Calculated properties

According to r2SCAN meta-GGA, the α-Ga2O3(11-20)/TiB interface has an interfacial energy γ of -2.72 J/m2.

At the r2SCAN meta-GGA level, the H-terminated diamond(001)/Nb4N5 interface shows an interfacial energy γ of 1.60 J/m2.

According to r2SCAN meta-GGA, PdPb2 on ZnO(000-1) has an interfacial energy γ of 1.03 J/m2.

According to r2SCAN meta-GGA, the AlGaN2(000-1)/ScSi interface has an interfacial energy γ of -0.74 J/m2.

According to r2SCAN meta-GGA, the CdZnTe2(001)/LaRu2 interface has an interfacial energy γ of -0.91 J/m2.

According to r2SCAN meta-GGA, the N-terminated diamond(001)/YCu2 interface has an interfacial energy γ of 1.59 J/m2.

According to r2SCAN meta-GGA, the InAlAs2(001)/Mo3Ga interface has an interfacial energy γ of 1.23 J/m2.

According to r2SCAN meta-GGA, the CdZnTe2(001)/YZn12 interface has an interfacial energy γ of 0.67 J/m2.

According to r2SCAN meta-GGA, the AlN(000-1)/Ir interface has an interfacial energy γ of 2.67 J/m2.

According to r2SCAN meta-GGA, PtAl2 on GaAs(110) has an interfacial energy γ of 0.94 J/m2.

According to r2SCAN meta-GGA, the Si(111)/ZrTe3 interface has an interfacial energy γ of 0.54 J/m2.

According to r2SCAN meta-GGA, the AlGaN2(0001)/Zr5Si3 interface has an interfacial energy γ of 0.08 J/m2.

At the r2SCAN meta-GGA level, the diamond(110)/Ni3B interface shows an interfacial energy γ of 3.98 J/m2.

At the r2SCAN meta-GGA level, the β-Ga2O3(001)/TiSb interface shows an interfacial energy γ of -1.95 J/m2.

According to r2SCAN meta-GGA, the GaN(0001)/NbGa3 interface has an interfacial energy γ of 1.26 J/m2.

According to r2SCAN meta-GGA, the Si(111)/Pd2Ga interface has an interfacial energy γ of 0.35 J/m2.

At the r2SCAN meta-GGA level, the Ga2AsSb(001)/TiNi3 interface shows an interfacial energy γ of 1.16 J/m2.

At the r2SCAN meta-GGA level, the AlP(001)/PtZn interface shows an interfacial energy γ of 0.58 J/m2.

According to r2SCAN meta-GGA, the AlN(0001)/Nb4N5 interface has an interfacial energy γ of 1.34 J/m2.

At the r2SCAN meta-GGA level, the GaN(10-10)/Mg interface shows an interfacial energy γ of -0.05 J/m2.

According to r2SCAN meta-GGA, Pd2Ga on Ga2AsP(001) has an interfacial energy γ of 0.92 J/m2.

According to r2SCAN meta-GGA, the GaSb(001)/Y3Ge5 interface has an interfacial energy γ of 0.61 J/m2.

According to r2SCAN meta-GGA, the Si(001)/CaSi interface, with Ge segregated at the interface has an interfacial energy γ of 0.53 J/m2.

At the r2SCAN meta-GGA level, the Si(001)/Nb5Si3 interface, with Zn segregated at the interface shows an interfacial energy γ of 1.48 J/m2.